Calculated properties

At the r2SCAN ΔSCF level, a Ga atom (neighbours O at 1.83, 1.87 and 1.89 Å; H at 1.56 Å; nearest metal Ga at 3.01 Å; 1.56 Å from the defect) at an O vacancy with one H 3.9 Å away (charge +1; as H on metal; the missing O was bonded to 3 Ga; the metals nearest to the vacant site are Ga at 1.8 Å, Ga at 2.1 Å, Ga at 2.4 Å, Ga at 2.9 Å and Ga at 3.2 Å) in amorphous gallium zinc oxide with an atomic Ga:Zn ratio of 5:1 (remark: not checked against measurements; a learned potential made the glass; without the cell's charged background, about 0.2 eV higher per unit of positive charge) shows an EB(Ga 2p) − ⟨EB(Ga 2p, defect-free film)⟩ of 0.03 eV.
According to rev-vdW-DF2, SiH₃Cl on Si-terminated tetragonal WSi₂(112) with 6.4 preadsorbed Br atoms per nm² (in-plane cell area 1.24 nm²) (remark: this method missed its lab check on clean surfaces; the surface itself rearranges; the layer has a lower arrangement that the search missed) has an adsorption energy, with more negative values meaning stronger binding of -0.34 eV and a change in adsorbate binding energy from the clean surface (positive = weakened, negative = strengthened) of -0.01 eV.
At the r2SCAN + one-dimensional multiphonon theory with HSE06 coupling level, an Ir substitutional on Zn (Ir(Zn)) in wurtzite ZnO (net magnetization 0 μB (q = +3), 1 μB (q = +2)) (remark: one charge would lose its carrier to a band; the repulsion is overstated; such values missed their lab check badly, and real capture can be far faster) shows a hole trapping cross-section at 300 K, direct multiphonon mechanism, trap charge +2 before capture of 2e-24 cm².
At the HISS level, Se on Si's site next to interstitial Cl in diamond cubic Si (Fd-3m) (net spin 0 μB at charge +1 and 1 μB at charge 0) (remark: it has rearranged away from the named sites; depends on the cell's size; from an extrapolated curve; such barriers missed their lab check, and real ones can be far lower) shows a classical barrier for electron capture at charge state +1 (configuration-coordinate diagram) of 0.04 eV.
According to r2SCAN+rVV10, the reaction Si-C + H2S → Si-SH + H-C of one molecule with one Si-C bond in CH₂-bridged OSG (SiCOH) with CH₂ at 25% of the bridging sites (modeled as Si₃₂C₁₆O₄₈H₃₂) (one bond picked for low TS energy, initial length 1.87 Å, attacked Si coordination: 2 O + 2 C, leaving C coordination: 2 H + 2 Si (109°, 110°, 111° to the bond), values for the product) (remark: the glass is a bond-switching model) has a Si(attacked)–C(leaving) distance of 3.97 Å, an internuclear distance r between the attacked silicon and the sulfur of the attacking molecule of 2.14 Å, a separation of the migrating hydrogen from the molecule-derived sulfur of 2.71 Å and an interatomic distance between the departing C and the migrating H of 1.09 Å.
According to LAK on r2SCAN geometries, an O atom (bonded to 1 In and 2 Ga; 3.67 Å from the defect) at interstitial H (charge +1; as a hydroxyl; nearest metals Ga at 2.4 Å, In at 2.6 Å, Zn at 2.7 Å, Ga at 2.9 Å and Zn at 3.4 Å) in low-density a-InGaZnO₄ (ρ = 5.24 g/cm³) (remark: such values missed their lab check; a learned potential made the glass) has an electric quadrupole coupling constant C_Q of the O-17 nucleus of 5.51 MHz.
According to r2SCAN+rVV10, TMGa adsorbed on the clean Nb(110) surface (0.81 intact molecules per nm²) (remark: at best metastable, as a reacted form is lower in r2SCAN+rVV10) has a net atoms-in-molecules (Bader) charge on the adsorbate of -0.80 e and a change in surface work function due to the adsorbate of -0.44 eV.
According to r2SCAN, an O atom (bonded to 1 In and 2 Ga; 2.32 Å from the defect) at an O vacancy holding one H (charge +1; as H on metal; the missing O was bonded to 3 Ga; nearest metals Ga at 1.7 Å, Ga at 2.1 Å, Ga at 2.2 Å, Ga at 3.4 Å and Ga at 3.6 Å) in amorphous indium gallium oxide with an atomic In:Ga ratio of 1:5 (remark: such values missed their lab check; a learned potential made the glass; the structure isn't a minimum in HSE06) has an electric quadrupole coupling constant C_Q of the O-17 nucleus of 5.82 MHz and an EFG tensor asymmetry of 0.78.
According to r2SCAN+rVV10 with HSE06 band edges, a Re substitutional on Al (Re(Al)) in AlGaSb₂ (No. 115) (ordered alloy) (remark: spin-orbit coupling matters here, and is left out; less sure for a partly filled d or f shell) has a (+/0) level relative to the valence band maximum of 0.21 eV and a (+/0) level's depth below the conduction band minimum of 0.88 eV.
At the harmonic transition-state theory on RPBE//rev-vdW-DF2 level, the reaction H2O* → OH* + H* on Ru(10-15) precovered with 1.8 PhEt per nm² (1.69 nm² cell, PhEt: ethylbenzene) (remark: any barrier to entering the layer is left out) shows a log10 of the probability of reaction per impinging gas molecule at 300 °C, provided the layer does not block it of -5.1.
According to PBEsol, wurtzite Al0.75Sc0.25N with Mg on 2.08% of the cation sites and Zr on 2.08% of the cation sites (stress-free, one quasi-random Al34Sc12ZrMgN48 cell, uniform polarization reversal through the layered hexagonal structure) (remark: not checked against measurements) has a polarization switching barrier of 76.2 meV per formula unit, a ΔE(reversed − initial), same dopant site occupancy of 6.2 meV per formula unit and a Psp (half the switching charge along c) of 113.3 μC/cm2.
At the r2SCAN+rVV10 level, a dangling bond on a Ge atom bound to three Si atoms in the vicinity of the unstrained Si₀.₇₅Ge₀.₂₅(001)–SiO₂ interface (0.5 Å into the Si0.75Ge0.25 from interface 2, total charge 0, reaction: Ge• + H2O → Ge-OH + H) (remark: one path at one site in one model; the released atom ends up bonded, not free; an end point may not be fully relaxed; the products have a lower arrangement; not checked against measurements) shows an EFS − E(DB⁰) − E(H₂O, gas) of 0.82 eV.
At the HSE06-D3(BJ)//r2SCAN+rVV10 level, the reaction Zr(PMe3)* + 4 F* → Zr vacancy + ZrF4(PMe3)(g) at a top Zr atom (originally bonded to 6 F) on amorphous ZrF₄ (surface area of 1.39 nm² per cell) (remark: not checked against measurements; one site of one small amorphous model) shows an energy change on desorption of the etch product of 3.36 eV.
According to CCSD(T)//ωB97X-D3(BJ), the gas-phase abstraction Al(CH3)2Cl + F → Al(CH2)(CH3)Cl + HF has a H(products) − H(reactants) at 298 K of -155.2 kJ mol⁻¹.
At the collision-limit rate theory on CCSD(T)//ωB97X-D3(BJ) level, the gas-phase reaction InCl₂F + HF → InClF₂ + HCl (remark: the same calculation in ωB97M-V missed its lab check on rates; no saddle was found, and the real rate may be far lower) shows a log10 k∞ at 100 °C (upper limit, k∞ in cm³ molecule⁻¹ s⁻¹) of -17.4, a log10 k∞ at 200 °C (upper limit, k∞ in cm³ molecule⁻¹ s⁻¹) of -15.6, a log10 k∞ at 300 °C (upper limit, k∞ in cm³ molecule⁻¹ s⁻¹) of -14.4 and a log10 k∞ at 400 °C (upper limit, k∞ in cm³ molecule⁻¹ s⁻¹) of -13.6.
According to r2SCAN, HfO₂ in the tetragonal P42/nmc phase with 9.38% scandium and 9.38% vanadium substitution on the cation sublattice (fully relaxed Hf₂₆Sc₃V₃O₆₄ supercell, one special quasi-random structure) (remark: the same calculation in r2SCAN+rVV10 missed its lab check; the tetragonal cell is distorted, and is tetragonal only on average) has a ΔE vs. Pca2_1 of -4.6 meV per formula unit.
According to harmonic transition-state theory on RPBE//rev-vdW-DF2, the reaction Ni(CH2CHCH2)(Cp)* → Ni(CH2CHCH)(Cp)* + H* on Al/Ni-terminated NiAl(110) precovered with 5.3 CH3 per nm² (0.94 nm² cell) (remark: may be too fast, as any rise to the separated fragments isn't counted; the reactant is unbound in this method, so this means little) has a log10(kf/s⁻¹) at 200 °C of -3.7, a log10(kf/s⁻¹) at 300 °C of -0.8 and a log10(kf/s⁻¹) at 400 °C of 1.1.
According to r2SCAN+rVV10, the band of the O-H stretch of weakly hydrogen-bonded OH bonded to three La (the higher in wavenumber of 2 such; 2 modes per cell) at the reacting site before the step O-H* + MoO2Cl2 → O-MoO2Cl* + HCl on hydroxylated hexagonal La₂O₃(0001) surface with 10.0 OH/nm² (in-plane cell area of 1.2 nm²) (remark: not checked against measurements; one of several forms of this termination) has an IR band intensity per simulation cell (electric field along the surface normal) of 11 km/mol.
According to PBEsol on HSE06 geometries, Sn on In's site next to a vacancy of P in zinc-blende InP (F-43m) (charge +1, spin 1/2, about Cs symmetry, nucleus: P with 4 In at 2.55 to 2.58 Å, 2.55 Å from the atom with the most spin, mean of 2 alike) (remark: this charge is never the stable one) has a Voronoi spin population of the atom of 0.047 electrons.
According to binary-encounter-Bethe (BEB) theory on G0W0 levels//ωB97X-D3(BJ), gaseous InMe(O2CH) (name: (formato)(methyl)indium) (remark: not checked against measurements) has an electron ionization (EI) cross-section peak energy of 83 eV.
At the transition-state theory with Eckart tunneling on ωB97M-V//ωB97X-D3(BJ) level, the abstraction VOCl₃(g) + CH₃(g) → VOCl₂(g) + CH₃Cl(g) (remark: not checked against measurements) shows a log10(k∞/cm³ molecule⁻¹ s⁻¹) at 100 °C of -14.7, a log10(k∞/cm³ molecule⁻¹ s⁻¹) at 200 °C of -14.1, a log10(k∞/cm³ molecule⁻¹ s⁻¹) at 300 °C of -13.8 and a log10(k∞/cm³ molecule⁻¹ s⁻¹) at 400 °C of -13.5.
At the DD-r2SCAN level, the La–vacancy complex (La(Zr)–v(O)) in ZrHfO₄ (No. 7) (at an O site coordinated by 1 Hf and 2 Zr (mean distance 2.11 Å), magnetic moment 1 μB in charge state +2 and 0 μB in charge state +1) (remark: the host also self-traps holes; from an extrapolated curve; such barriers missed their lab check, and real ones can be far lower) shows a classical hole trapping barrier from configuration-coordinate potential energy curves, defect charge +1 before capture of 0.03 eV and a non-radiative hole-capture barrier by Marcus theory, starting from charge state +1 of 0.05 eV.
According to RPBE, a single Ti adatom at a B step (with a triangular microfacet) of Pt(111) (remark: the adatom is metastable, as it's lower once it enters or rearranges the surface) has a total-energy difference, adatom at the base of the step minus adatom on the terrace of -0.676 eV.
According to DD-RSH-CAM, a Ni substitutional on Al (Ni(Al)) in AlGa₇As₈ (No. 216) (ordered alloy) (remark: this charge state isn't settled) has a nearest-neighbour Ni–As distance, charge state -1 of 2.45 Å and a Δr(Ni) from the lattice site, q = -1 of 0.08 Å.